Calculated properties

PBEsol gives Cd<sub>2</sub>SSe (space group R3m, no. 160) (biaxially strained by -2% in the (0001) plane) a lattice parameter along the a axis of 4.128 angstrom, a c lattice constant of 21.05 angstrom, a density of 5.386 g cm⁻³, a nearest-neighbor distance averaged over all atoms of 2.538 angstrom, a minimum first-shell distance around Cd of 2.512 angstrom and a largest Cd–ligand distance in the first coordination shell of 2.626 angstrom.
SevenNet-l3i5+D3(BJ) (machine-learned potential) predicts that In<sub>4</sub>Se<sub>3</sub>S (space group R3m, no. 160) (biaxially strained by -2.4% in the (0001) plane) has a strain-induced change in total energy of 9.716 meV atom⁻¹ and a mean biaxial stress (tension positive) of -2.317 GPa.
PET-OMat-S (machine-learned potential) gives Rb<sub>2</sub>CdSnIBr<sub>5</sub> (space group Pmmm, no. 47) a lowest zone-center optical phonon frequency (negative if imaginary) of -29.24 cm^-1.
AM05 gives Hf<sub>3</sub>Zr<sub>2</sub>N<sub>5</sub> (space group C2/m, no. 12) (remark: doubtful: it includes the strain energy of another functional's geometry) a ΔH<sub>f</sub> of -2.07 eV/atom.
MACE-MPA-0 (machine-learned potential) predicts that VRuSi (space group F-43m, no. 216) has a ΔH<sub>f</sub> of -0.36 eV/atom.
revPBE predicts that MgZnO<sub>2</sub> (space group P3m1, no. 156) (under an applied pressure of 10 GPa) has an average volume per atom of 11.8 Å³ per atom.
LDA gives an ultrathin sheet of Mo<sub>2</sub>Te<sub>3</sub>S (remark: doubtful) an electron affinity χ of 3.82 eV.
PBEsol predicts that In<sub>3</sub>GaAl<sub>2</sub>N<sub>6</sub> (space group P3m1, no. 156) (biaxially strained by -2.4% in the (11-20) plane) has a directionally averaged hole effective mass (harmonic mean) of 0.381 m_0, a strain-induced change in total energy of 14.26 meV atom⁻¹ and a mean biaxial stress (tension positive) of -7.109 GPa.
PBE gives BeCd<sub>3</sub>Hg<sub>3</sub>S<sub>7</sub> (space group R3m, no. 160) a directionally averaged hole effective mass (harmonic mean) of 0.231 m_0.
PBE+U predicts that Heusler TmAu<sub>2</sub>In has an electronic DOS in a window of about ±0.2 eV centered on the Fermi energy of 2.238 states/eV per atom, a mean carrier speed at the Fermi energy of 1.985 10⁵ m/s, a near-E<sub>F</sub> spin polarization of -80.19 % and a maximum local spin moment of 1.422 Bohr magnetons.
LDA gives Mg<sub>3</sub>SeTe<sub>2</sub> (space group P3m1, no. 156) a bulk modulus B of 42 GPa.
WC gives β-LiAl (uniaxially strained by +2% along [001]) an electronic DOS in a window of about ±0.2 eV centered on the Fermi energy of 0.171 states/eV per atom and a mean carrier speed at the Fermi energy of 5.781 10⁵ m/s.
PBEsol predicts that Fe<sub>13</sub>Mn<sub>3</sub> (space group P4/mmm, no. 123) (+1.5% biaxial (001) strain at constant perpendicular cell length) has an electronic DOS in a window of about ±0.4 eV centered on the Fermi energy of 1.121 states/eV per atom, a near-E<sub>F</sub> spin polarization of 42.54 %, a maximum local spin moment of 2.272 Bohr magnetons, a strain-induced change in total energy of 7.291 meV atom⁻¹ and a mean biaxial stress (tension positive) of 7.100 GPa.
PBE+D4 predicts that B8 MgTe has a bulk modulus B of 49 GPa.
HSE06@PBE predicts that an ultrathin sheet of SnO (-1.5% uniaxial strain along the shortest lattice vector) has a calculated lowest direct band-gap energy E<sub>dir</sub> of 4.163 eV.
rSCAN gives MgZn<sub>3</sub>S<sub>2</sub>Se<sub>2</sub> (space group P3m1, no. 156) a directionally averaged hole effective mass (harmonic mean) of 0.468 m_0.
r2SCAN gives KCaCO<sub>3</sub>F (space group P-6m2, no. 187) (biaxially strained by -2% in the (0001) plane) (remark: doubtful) a directionally averaged hole effective mass (harmonic mean) of 1.394 m_0.
PBE predicts that Cr3Si-type Nb<sub>3</sub>Si (under an applied pressure of 8 GPa) has an electronic DOS in a window of about ±0.2 eV centered on the Fermi energy of 1.274 states/eV per atom.
rev-vdW-DF2 gives TaNb<sub>3</sub>S<sub>4</sub>Se<sub>4</sub> (space group P3m1, no. 156) (remark: doubtful: it includes the strain energy of another functional's geometry) a ΔH<sub>f</sub> of -1.01 eV/atom.
PBEsol predicts that an ultrathin sheet of AgCl has a nearest-neighbor distance averaged over all atoms of 2.614 angstrom, a thickness excluding van der Waals radii of 3.148 angstrom, a lattice parameter along the a axis of 4.173 angstrom and a ⟨d<sub>NN</sub>⟩ (Cl site, 4-fold coordination) of 2.614 angstrom.
PBE predicts that CaCuFe<sub>4</sub>O<sub>8</sub> (space group R3m, no. 160) has a net magnetization of 0.37 μ_B/atom.
PBE predicts that Nb (space group Im-3m) has a bulk modulus B of 176 GPa. As measured, it has a bulk modulus of 170.3 GPa (bcc, polycrystal, 298 K).
AM05 predicts that Ga<sub>2</sub>AlPAs<sub>2</sub> (space group P3m1, no. 156) (biaxially strained by +1.5% in the (11-20) plane) has a directionally averaged hole effective mass (harmonic mean) of 0.132 m_0.
PBE0 predicts that α-SnSe has a calculated E<sub>gap</sub> of 1.73 eV. As measured, SnSe (Pnma) has a band gap of 0.88 eV (B29).